Calculated properties

| Compound | System | Functional | Remark | Segregation energy from its most stable form, off the lattice sites beside an empty Cu site, in bulk CuAl2 (negative if bound) (most stable site) [eV] |
|---|---|---|---|---|
| Cl on the Cu site at the CSL interface between Al-terminated θ-CuAl2(001) and N-terminated TaN(0001) in the WC structure | one solute per 1.08 nm² of interface, lattice-matched at 3:15 surface cells with a 15° twist, mismatch strain of 0.1% and -3.7% taken up by TaN | r2SCAN | not checked against measurements; an idealized interface, with no sites tried inside the TaN; the solute relaxes over 1 Å off that site | -2.52 |